Calculated properties

Crystal & Symmetry & System & Functional & Remark & Result \\
\hline
Ca5Mg & P-6m2 & (11-20) slab, 3.8 Å thick & AM05 & - & density of states within about 0.2 eV of the Fermi energy 1.180 states/eV per atom \\
WSnS4 & Pmmn & - & optB86b-vdW & doubtful: it includes the strain energy of another functional's geometry & formation energy per atom -0.46 eV/atom \\